* C9H14ClNO4 (P-1): r2SCAN+rVV10 C11 29.2 GPa, C12 4.5 GPa, C13 8.2 GPa, C22 24.3 GPa, C23 7.5 GPa, C33 18.5 GPa
* monoclinic Ag5La4Pt2 (P2/m): r2SCAN C44 23.8 GPa, C55 20.1 GPa, C66 19.5 GPa, C15 -6.7 GPa, C25 1.1 GPa, C35 6.0 GPa